DFT results

According to DFT-PBEsol, monoclinic (P21/c) Hf0.5Zr0.5O2 with La on 6.25% of the cation sites and Ta on 6.25% of the cation sites (clamped to the polar phase's (001) plane at +2% biaxial strain, in its own lowest orientation, one quasi-random Hf14Zr14La2Ta2O64 cell) (remark: not checked against measurements) has an energy difference from the polar Pca2_1 film, E − E_film(Pca2_1) of -68.5 meV per formula unit. According to DFT-PBEsol, polar o-Hf0.5Zr0.5O2 with 12.5% of the cations replaced by Sc and 3.12% of the O sites left vacant as compensation (clamped to the polar phase's (001) plane at 0% biaxial strain, in its own lowest orientation, one quasi-random Hf14Zr14Sc4O62 cell) (remark: not checked against measurements) has an energy difference from the polar Pca2_1 film, E − E_film(Pca2_1) of 0.0 meV per formula unit.